CoO2 (space group Pnnm), (120) face | r²SCAN | work function: 6.56 eV
Sc3Zn3O (space group Fd-3m), (100) face | r²SCAN | surface energy: 1.65 J/m2
Tl2Nb2O7 (space group Imma) | SCAN | volume: 13.6 Å³/atom
PbTi2GeO6 (space group R3) | r²SCAN | shear modulus: 25 GPa | Young's modulus: 64 GPa
K2SiS4 (space group P-1), temperature: 300 | r²SCAN | lattice thermal conductivity along c at 300 K by the Boltzmann equation in r2SCAN: 0.52 W/(m K)
BaTlBi (space group P3m1) | r2SCAN+rVV10 | calculated band gap: 0.70 eV
NaCaN (space group Pnma) | r²SCAN | volume: 16.5 Å³/atom
ScMg2AlB8 (space group P6/mmm) | r²SCAN | phonon-limited resistivity at 300 K: 8.8 μΩ cm